DFT results

Calculations on the reaction Al* + F* + Ga(NMe2)3(g) → Al(NMe2)* + GaF(NMe2)2(g) at a top Al atom (originally bonded to 3 O and 3 F) on fluorinated α-Al2O3 (0001) surface with an F coverage of 15.3 nm⁻² (1.37 nm² slab cell) with HSE06-D3(BJ)//r2SCAN+rVV10 (remark: not checked against measurements) yield an energy change on ligand uptake of 1.14 eV.